Calculated properties

Formula & Symmetry & Method & Remark & Magnetic moment [Bohr magnetons per atom] \\
\hline
trigonal Li2Sr3CaY2Mg10N12 & P3m1, no. 156 & DFT-r2SCAN & - & 0.00 \\
orthorhombic ZnAlPS & Pmn21, no. 31 & DFT-r2SCAN & - & 0.00 \\
hexagonal NdAl3C3 & P63/mmc, no. 194 & DFT-r2SCAN & 4f moments left out & 0.00 \\
In2AlI5 & C2/m & DFT-r2SCAN & - & 0.00 \\
cubic K2LiGdH6 & Fm-3m, no. 225 & r2SCAN+rVV10 & - & 0.00 \\
monoclinic Ba2HgTeO6 & C2/m, no. 12 & DFT-r2SCAN & - & 0.00 \\
TaFeRu2 & Fm-3m & DFT-r2SCAN & - & 1.19 \\
rhombohedral Zn2Ti3Nb2N4 & R-3m, no. 166 & DFT-r2SCAN & - & 0.00 \\
trigonal Hf20InC16Sb8 & P-3m1, no. 164 & r2SCAN+rVV10 & - & 0.00 \\
Sc2Ti6C7 & C2/m & DFT-r2SCAN & the magnetic order is undecided & 0.06 \\
FeAlB2As4O16 & I-4 & r2SCAN+U & the magnetic order is undecided & 0.21 \\
PtAl & P63/mmc & DFT-r2SCAN & - & 0.00 \\
MgAu2Cl4 & P2/m & r2SCANh & - & 0.00 \\
tetragonal Sc2RuTe2 & I-42d, no. 122 & DFT-r2SCAN & - & 0.00 \\
triclinic Zr15N16 & P-1, no. 2 & DFT-r2SCAN & - & 0.00 \\
triclinic GaTi3O8 & P-1, no. 2 & r2SCAN+U & the magnetic order is undecided & 0.08 \\
tetragonal Y2BiO2 & I4/mmm, no. 139 & r2SCAN+rVV10 & - & 0.00 \\
hexagonal MnCoAs2 & P-6m2, no. 187 & DFT-r2SCAN & - & 1.10 \\
Pt4Si7 & Pnma & DFT-r2SCAN & - & 0.00 \\
tetragonal K4Te2S & P42/mcm, no. 132 & DFT-r2SCAN & - & 0.00 \\
hexagonal TiTcSi & P-62m, no. 189 & DFT-r2SCAN & - & 0.00 \\
tetragonal Sr4Bi2O & P4/nmm, no. 129 & SCAN & - & 0.00 \\
trigonal BiSb4Te2 & P-3m1, no. 164 & r2SCAN+D4 & - & 0.00 \\
cubic La2Pd3O9 & I23, no. 197 & DFT-r2SCAN & - & 0.00 \\
trigonal Li3PtAg5Sn3 & P3m1, no. 156 & DFT-r2SCAN & - & 0.00 \\
Li2BiSbS4 & Pmn21 & r2SCAN+D4 & - & 0.00 \\
orthorhombic TlNdO3 & Ibca, no. 73 & DFT-r2SCAN & 4f moments left out & 0.00 \\
orthorhombic NbV7F16 & Immm, no. 71 & r2SCAN+U & the magnetic order is undecided & 0.00 \\
ilmenite-type sodium bismuthate & - & r2SCAN+rVV10 & - & 0.00 \\
triclinic LiCr2Mo3O12 & P-1, no. 2 & DFT-HSE06 & - & 0.00 \\
orthorhombic BaAc3Cu2N4 & Amm2, no. 38 & DFT-r2SCAN & - & 0.00 \\
cubic Be5Si3P6Te2 & I-43m, no. 217 & DFT-HSE06 & - & 0.00 \\